Task: estimate the DFT-r2SCAN result for triclinic Ca4 Hf1 N4 in P1̄.
Answer: mean longitudinal polar phonon 61 meV

Q: What does DFT-r2SCAN give for orthorhombic Ba1 Ca1 Pb1 in Pnma?
A: The mean longitudinal polar phonon is 12 meV.

Task: estimate the DFT-r2SCAN result for hexagonal Ca4 H14 Mg3 in P6̄2m.
Answer: mean longitudinal polar phonon 111 meV

Q: What does DFT-r2SCAN give for La2N2S in C2/c?
A: The mean longitudinal polar phonon is 42 meV.

Task: estimate the DFT-r2SCAN result for orthorhombic magnesium tetraboride (MgB₄) in Pnma.
Answer: mean longitudinal polar phonon 34 meV

Q: What does DFT-r2SCAN give for tetragonal tritin tetroxide (Sn₃O₄) in P4₂/mbc?
A: The mean longitudinal polar phonon is 55 meV.

Task: estimate the DFT-r2SCAN result for monoclinic La1 O2 Se1 Y1 in P2₁/m.
Answer: mean longitudinal polar phonon 41 meV

Task: estimate the DFT-r2SCAN result for Cd2Sb2O7 in Imma.
Answer: mean longitudinal polar phonon 49 meV

Q: What does DFT-r2SCAN give for ZnAl2GeN4 in I-42m?
A: The mean longitudinal polar phonon is 98 meV.

Task: estimate the r2SCAN+rVV10 and r2SCAN result for bulk Janus 3R-molybdenum sulfide selenide.
Answer: mean longitudinal polar phonon 34 meV

Task: estimate the DFT-r2SCAN result for monoclinic N3 P1 Zr1 in C2/c.
Answer: mean longitudinal polar phonon 80 meV

Q: What does r2SCAN+rVV10 and r2SCAN give for tetragonal Ag1 In5 S8 in P4̄2m?
A: The mean longitudinal polar phonon is 26 meV.